## orthorhombic HfSe₂ (hafnium selenide) (space group Pca2₁, No. 29)
PET-OMat-S (machine-learned potential) results
bulk modulus K: 77 GPa

## orthorhombic In₃Al₂Sb₄As (space group Imm2, No. 44)
DFT (PBEsol) results
bulk modulus K: 49 GPa

## ZnZrO3 (space group R3c)
DFT (PBEsol) results
bulk modulus K: 174 GPa

## trigonal VCrGaC (vanadium chromium gallium carbide) (space group P3̄m1, No. 164)
DFT (PBEsol) results
bulk modulus K: 200 GPa

## trigonal CaRhO₆Br (space group P312, No. 149), in the unit cell of SrRhO₆Br
MACE-MPA-0+D3(BJ) (machine-learned potential) results
bulk modulus K: 43 GPa

## tetragonal CuIn₂SbSe₂ (space group I4̄m2, No. 119), in the unit cell of CuIn₂AsSe₂
r2SCAN meta-GGA results
bulk modulus K: 76 GPa

## monoclinic Hf₃SnO₂ (hafnium tin oxide) (space group C2/m, No. 12)
SevenNet-0 (machine-learned potential) results
bulk modulus K: 148 GPa

## rhombohedral intermetallic W₂PtAl₃ (space group R3̄m, No. 166)
EAM (force field) results
remark: doubtful: it relaxed to a cell whose proportions differ from the given one's by over 8%
bulk modulus K: 200 GPa

## CdY2GaO (space group P4/mmm)
MACE-MPA-0 (machine-learned potential) results
bulk modulus K: 75 GPa

## Ta6FeSb2 (space group P-62m)
HSE06 hybrid DFT results
bulk modulus K: 202 GPa

## tetragonal CoPd₅Si₃ (cobalt palladium silicide) (space group I4̄m2, No. 119)
r2SCAN meta-GGA results
bulk modulus K: 181 GPa

## Al2GeSe (space group I-42d), at 4 GPa
DFT (PBEsol) results
bulk modulus K: 77 GPa